Relaxed structures from a DFT study of CH2CHCHC adsorbed on Ni/Si-terminated NiSi(010) (axes b < a < c)

They can include metastable forms and reference structures, such as a clean host or a free molecule. Learned potentials proposed many of the starting structures, and made any amorphous part.

A slab (C4H4Ni40Si40), relaxed in rev-vdW-DF2 with the first 32 atoms held:
88
Lattice="11.2008 0 0 -5.6004 10.3126 0 0 0 22.5" pbc="T T F"
Ni 1.742 0.04 6
Ni 7.342 0.04 6
Si -0.473 0.931 6
Si 5.128 0.931 6
Ni 1.058 2.618 6
Ni 6.659 2.618 6
Si 3.273 3.509 6
Si 8.873 3.509 6
Ni 1.742 5.196 6
Ni 7.343 5.196 6
Si -0.473 6.087 6
Si 5.128 6.087 6
Ni 1.058 7.774 6
Ni 6.659 7.774 6
Si -2.328 8.666 6
Si 3.273 8.666 6
Si 2.328 1.647 7.682
Si 7.928 1.647 7.682
Ni -1.058 2.538 7.682
Ni 4.542 2.538 7.682
Si 0.473 4.225 7.682
Si 6.073 4.225 7.682
Ni -1.742 5.117 7.682
Ni 3.858 5.117 7.682
Si -3.273 6.803 7.682
Si 2.328 6.803 7.682
Ni -1.058 7.695 7.682
Ni 4.542 7.695 7.682
Si 0.473 9.382 7.682
Si 6.073 9.382 7.682
Ni -1.742 10.273 7.682
Ni 3.858 10.273 7.682
Si 5.159 0.918 9.33
Ni 6.655 2.633 9.343
Si 3.266 3.534 9.339
Si 8.833 3.506 9.332
Si -0.436 6.101 9.312
Ni 1.079 7.781 9.344
Si -2.343 8.693 9.333
Ni 7.357 0.044 9.371
Ni 1.735 0.053 9.364
Si -0.475 0.925 9.358
Ni 1.064 2.623 9.379
Ni 1.756 5.209 9.373
Ni 7.327 5.218 9.365
Si 5.096 6.101 9.385
Ni 6.63 7.789 9.356
Si 3.29 8.653 9.386
Ni 4.562 2.535 10.906
Ni -1.729 5.134 10.931
Si 2.396 1.639 11.027
Ni -1.099 2.525 10.99
Si 0.413 4.226 11.002
Si 6.061 4.248 11.037
Si -3.224 6.846 10.974
Ni -1.061 7.703 10.966
Si 0.475 9.359 11.007
Si 6.023 9.364 11.03
Ni -1.688 10.281 11.035
Si 7.885 1.674 11.081
Ni 3.891 5.101 11.113
Si 2.32 6.781 11.087
Ni 4.49 7.68 11.15
Ni 3.828 10.283 11.056
Ni 1.756 0.039 12.516
Ni 1.042 2.63 12.482
Ni 1.687 5.168 12.55
Ni 7.426 5.286 12.474
Ni 6.725 7.816 12.539
Ni 7.233 0.105 12.586
Si -0.374 0.894 12.647
Si 8.825 3.531 12.618
Si -0.438 6.04 12.646
Ni 0.996 7.806 12.589
Ni 6.621 2.729 12.661
Si 3.195 3.418 12.664
Si -2.341 8.63 12.678
Si 3.11 8.694 12.704
Si 5.077 0.887 12.788
Si 5.261 6.078 12.76
C 4.601 2.527 13.578
H 3.644 5.272 14.53
C 5.506 3.09 14.552
C 4.716 5.531 14.572
C 5.581 4.414 14.972
H 6.178 2.396 15.075
H 4.858 6.404 15.225
H 6.392 4.646 15.671

A slab (C4H4Ni40Si40), relaxed in rev-vdW-DF2 with the first 32 atoms held:
88
Lattice="11.2008 0 0 -5.6004 10.3126 0 0 0 22.5" pbc="T T F"
Ni 1.742 0.04 6
Ni 7.342 0.04 6
Si -0.473 0.931 6
Si 5.128 0.931 6
Ni 1.058 2.618 6
Ni 6.659 2.618 6
Si 3.273 3.509 6
Si 8.873 3.509 6
Ni 1.742 5.196 6
Ni 7.343 5.196 6
Si -0.473 6.087 6
Si 5.128 6.087 6
Ni 1.058 7.774 6
Ni 6.659 7.774 6
Si -2.328 8.666 6
Si 3.273 8.666 6
Si 2.328 1.647 7.682
Si 7.928 1.647 7.682
Ni -1.058 2.538 7.682
Ni 4.542 2.538 7.682
Si 0.473 4.225 7.682
Si 6.073 4.225 7.682
Ni -1.742 5.117 7.682
Ni 3.858 5.117 7.682
Si -3.273 6.803 7.682
Si 2.328 6.803 7.682
Ni -1.058 7.695 7.682
Ni 4.542 7.695 7.682
Si 0.473 9.382 7.682
Si 6.073 9.382 7.682
Ni -1.742 10.273 7.682
Ni 3.858 10.273 7.682
Ni 6.651 2.632 9.345
Si 3.256 3.51 9.339
Si 8.84 3.502 9.329
Ni 1.764 5.206 9.344
Ni 7.337 5.222 9.347
Si -0.42 6.102 9.303
Si -2.335 8.707 9.341
Ni 1.728 0.045 9.373
Ni 7.355 0.043 9.366
Si -0.481 0.921 9.364
Si 5.139 0.934 9.357
Ni 1.056 2.619 9.381
Si 5.101 6.112 9.369
Ni 1.086 7.784 9.355
Ni 6.633 7.79 9.361
Si 3.296 8.642 9.395
Ni -1.71 5.135 10.902
Si 2.376 1.64 11.028
Ni -1.09 2.535 10.991
Ni 4.533 2.551 10.959
Si 0.439 4.256 11.007
Si 6.058 4.259 10.992
Ni 3.867 5.072 11.044
Si -3.214 6.845 10.971
Ni -1.055 7.717 10.961
Si 6.011 9.331 11.047
Si 0.48 9.377 11.008
Si 7.909 1.678 11.053
Si 2.303 6.748 11.096
Ni -1.679 10.302 11.097
Ni 3.824 10.267 11.054
Ni 4.481 7.634 11.177
Ni 1.74 0.03 12.513
Ni 1.015 2.625 12.454
Ni 7.47 5.259 12.45
Ni 7.272 0.12 12.577
Si -0.389 0.882 12.638
Ni 6.637 2.761 12.615
Si 8.848 3.511 12.63
Ni 1.63 5.204 12.644
Si -0.5 6.067 12.645
Ni 0.985 7.82 12.581
Ni 6.703 7.764 12.554
Si -2.367 8.611 12.678
Si 3.109 8.681 12.7
Si 5.16 0.912 12.811
Si 3.093 3.465 12.817
Si 5.301 5.942 12.753
C 4.644 2.565 13.523
C 5.362 3.531 14.26
C 3.201 4.752 14.337
C 4.731 4.915 14.341
H 2.698 5.746 14.338
H 6.153 3.281 14.978
H 2.829 4.199 15.218
H 5.103 5.462 15.225

A slab (C4H4Ni40Si40), relaxed in rev-vdW-DF2 with the first 32 atoms held:
88
Lattice="11.2008 0 0 -5.6004 10.3126 0 0 0 22.5" pbc="T T F"
Ni 1.742 0.04 6
Ni 7.342 0.04 6
Si -0.473 0.931 6
Si 5.128 0.931 6
Ni 1.058 2.618 6
Ni 6.659 2.618 6
Si 3.273 3.509 6
Si 8.873 3.509 6
Ni 1.742 5.196 6
Ni 7.343 5.196 6
Si -0.473 6.087 6
Si 5.128 6.087 6
Ni 1.058 7.774 6
Ni 6.659 7.774 6
Si -2.328 8.666 6
Si 3.273 8.666 6
Si 2.328 1.647 7.682
Si 7.928 1.647 7.682
Ni -1.058 2.538 7.682
Ni 4.542 2.538 7.682
Si 0.473 4.225 7.682
Si 6.073 4.225 7.682
Ni -1.742 5.117 7.682
Ni 3.858 5.117 7.682
Si -3.273 6.803 7.682
Si 2.328 6.803 7.682
Ni -1.058 7.695 7.682
Ni 4.542 7.695 7.682
Si 0.473 9.382 7.682
Si 6.073 9.382 7.682
Ni -1.742 10.273 7.682
Ni 3.858 10.273 7.682
Si -0.447 0.912 9.341
Ni 6.647 2.622 9.332
Si 8.836 3.517 9.302
Ni 7.343 5.217 9.325
Si -0.463 6.112 9.332
Ni 1.746 0.05 9.374
Ni 7.329 0.053 9.413
Si 5.128 0.928 9.355
Ni 1.08 2.625 9.384
Si 3.274 3.517 9.354
Ni 1.759 5.208 9.351
Si 5.111 6.092 9.364
Ni 1.064 7.796 9.372
Ni 6.642 7.779 9.369
Si -2.335 8.683 9.354
Si 3.269 8.668 9.369
Ni -1.06 2.541 10.902
Ni 4.539 2.533 11.02
Si 6.101 4.214 10.978
Si 0.421 4.263 10.98
Ni -1.75 5.12 10.96
Si -3.271 6.782 11.034
Si 2.336 6.76 11.045
Ni -1.089 7.697 11.015
Si 6.024 9.358 11.027
Ni 3.854 10.287 11.041
Si 2.379 1.673 11.083
Si 7.947 1.732 11.056
Ni 3.906 5.082 11.086
Ni 4.497 7.667 11.081
Si 0.419 9.394 11.082
Ni -1.72 10.293 11.058
Ni 1.681 0.073 12.531
Ni 7.324 0.142 12.525
Ni 1.007 2.7 12.5
Ni 1.685 5.203 12.548
Ni 1.015 7.768 12.547
Si -0.427 0.968 12.635
Ni 6.629 7.756 12.55
Si -2.477 8.645 12.601
Si 3.094 8.678 12.635
Ni 6.736 2.797 12.68
Si 9.022 3.464 12.692
Ni 7.503 5.168 12.66
Si -0.454 6.023 12.672
Si 5.239 5.983 12.733
Si 5.221 1.042 12.756
Si 3.194 3.497 12.777
C 5.997 4.612 13.717
H 3.264 0.929 14.412
C 4.257 1.408 14.391
C 4.169 2.946 14.387
C 5.602 3.466 14.384
H 6.285 2.969 15.095
H 4.831 1.045 15.263
H 3.603 3.314 15.266

A slab (C4H4Ni40Si40), relaxed in rev-vdW-DF2 with the first 32 atoms held:
88
Lattice="11.2008 0 0 -5.6004 10.3126 0 0 0 22.5" pbc="T T F"
Ni 1.742 0.04 6
Ni 7.342 0.04 6
Si -0.473 0.931 6
Si 5.128 0.931 6
Ni 1.058 2.618 6
Ni 6.659 2.618 6
Si 3.273 3.509 6
Si 8.873 3.509 6
Ni 1.742 5.196 6
Ni 7.343 5.196 6
Si -0.473 6.087 6
Si 5.128 6.087 6
Ni 1.058 7.774 6
Ni 6.659 7.774 6
Si -2.328 8.666 6
Si 3.273 8.666 6
Si 2.328 1.647 7.682
Si 7.928 1.647 7.682
Ni -1.058 2.538 7.682
Ni 4.542 2.538 7.682
Si 0.473 4.225 7.682
Si 6.073 4.225 7.682
Ni -1.742 5.117 7.682
Ni 3.858 5.117 7.682
Si -3.273 6.803 7.682
Si 2.328 6.803 7.682
Ni -1.058 7.695 7.682
Ni 4.542 7.695 7.682
Si 0.473 9.382 7.682
Si 6.073 9.382 7.682
Ni -1.742 10.273 7.682
Ni 3.858 10.273 7.682
Si -0.434 0.917 9.315
Si 8.844 3.538 9.323
Ni 1.04 7.791 9.34
Ni 6.656 7.765 9.338
Si 3.246 8.665 9.329
Ni 1.759 0.053 9.363
Ni 7.336 0.056 9.355
Si 5.118 0.953 9.378
Ni 1.08 2.633 9.352
Ni 6.648 2.638 9.405
Si 3.299 3.524 9.384
Ni 1.756 5.206 9.358
Ni 7.333 5.206 9.377
Si -0.496 6.103 9.369
Si 5.12 6.068 9.367
Si -2.336 8.677 9.351
Ni -1.062 2.527 10.876
Si 2.362 1.67 11.042
Si 8.002 1.656 11.028
Si 0.415 4.261 10.966
Si 2.358 6.829 10.999
Ni -1.1 7.723 11.032
Ni 4.529 7.677 11
Si 0.471 9.376 11.037
Si 6.041 9.35 10.978
Ni 3.867 10.257 10.965
Ni 4.52 2.55 11.138
Si 6.066 4.239 11.08
Ni -1.738 5.106 11.086
Ni 3.887 5.119 11.115
Si -3.288 6.795 11.063
Ni -1.733 10.288 11.078
Ni 7.414 0.048 12.549
Ni 1.607 0.095 12.529
Ni 0.929 2.624 12.493
Ni 6.74 2.65 12.54
Ni 1.681 5.28 12.467
Ni 7.38 5.205 12.62
Ni 1.098 7.817 12.559
Ni 6.629 7.837 12.591
Si 10.608 0.805 12.722
Si 5.312 0.913 12.654
Si 3.104 3.516 12.742
Si -0.432 6.147 12.668
Si 5.236 6.074 12.727
Si 3.264 8.614 12.703
Si -2.464 8.69 12.659
Si 8.893 3.412 12.771
C -0.87 2.455 13.631
C 0.233 3.021 14.362
C 1.506 2.35 14.465
C 2.827 3.059 14.632
H 1.509 1.267 14.655
H 0.175 4.069 14.685
H 3.602 2.43 15.09
H 2.742 4.003 15.194
